We ran DFT-r2SCAN on La2O2(CO3) in C2/c and found that its E_form is -3.0 eV atom⁻¹.
When a Cl interstitial defect in Fe15Ir in #221 is calculated with DFT-r2SCAN, the Eb of one added Cl atom is -3.87 eV, the relaxation volume of one Cl interstitial is 24.1 Å3 and the change in total cell magnetisation on addition of one chlorine atom is 1.21 μ_B.
We ran DFT-r2SCAN on ZrWMo in #74 (remark: 65% if the elements aren't told apart) and found that its area fraction of the dominant facet family in the Wulff shape is 24.4 %.
When SnIrSe in #61 is calculated with DFT-HSE06, the calculated energy band gap is 1.2 eV.
We ran r2SCAN+U on Mg2ZnO3 in #164 and found that its volume is 9 A^3/atom.
We ran r2SCAN+D4 on AgAuCl4 in C2/c and found that its mass density is 5.04 g cm⁻³ and its formation energy with respect to competing phases is -45 meV/atom.
We ran DFT-r2SCAN on FeAl5 in I4/mcm and found that its compression modulus is 96 GPa.
When Y4TiSi2O9F6 in #63 is calculated with DFT-HSE06, the calculated energy band gap is 4.6 eV.
When a ZrTaCo4(100) slab in #216 is calculated with DFT-r2SCAN, the E_surf is 2.6 J m⁻².
When Ba7HoCu16O16 in I-42m is calculated with r2SCANh, the volume is 16 A^3/atom.
When Li2Ag2Zn in #166 is calculated with r2SCAN+rVV10, the volume is 15 A^3/atom.
We ran r2SCAN+rVV10 on Ba6Fe8S15 in #87 and found that its Wulff shape elongation is 1.165, its flatness of the equilibrium crystal shape is 1, its area fraction of the dominant facet family in the Wulff shape is 26 %, its weighted surface energy γ̄ (Wulff shape) is 0.68 J m⁻², its formation energy ΔEf for a 5 nm crystallite is -1.275 eV atom⁻¹ and its Wulff crystal sphericity is 0.96.
When the (112) surface of PrCu2Ge2 in I4/mmm is calculated with DFT-r2SCAN, the E_surf is 1.3 J m⁻².
When PrAuGe in #186 is calculated with DFT-r2SCAN, the mass density is 9.79 g cm⁻³, the formation energy with respect to competing phases is -43 meV/atom and the electronic DOS g(EF) is 0.28 per eV per atom.
When Y2GeS in #166 is calculated with DFT-r2SCAN, the volume is 24 A^3/atom.
We ran DFT-r2SCAN on In2GeTe in #122 (remark: no self-trapped carrier was found) and found that its EST(h⁺) is 0.00 eV.